First-principles data

When a surface O atom (bonded to 3 Hf, and to Hf of the adsorbate; 1.3 Å below the adsorbate-free surface's top heavy atom) beside intact adsorbed Hf(OMe)4 on surface-hydroxylated m-HfO2(-111) (2.3 OH_t and 2.3 OH_br per nm²) (coverage 0.76 per nm²) is calculated with r2SCAN+rVV10 (remark: a bond of the surface opens), the shortest O-Hf bond distance is 2.18 angstrom, the O-Hf bond length (max) is 2.31 angstrom and the bond length between surface O and adsorbate Hf is 2.15 angstrom.